{"compound": "ZrN", "system": "(10-10) film, about 8 Å thick", "method": "PBEsol", "density of states within about 0.2 eV of the Fermi level [states/eV per atom]": 0.388}
{"compound": "ZrTaCN", "space_group": "P3m1", "system": "(11-20) surface, 7.9 Å film", "method": "PBE", "mean distance to the nearest neighbour [Å]": 2.143, "distance between the film's outermost nuclei [Å]": 6.424, "shortest distance between two atoms [Å]": 2.051}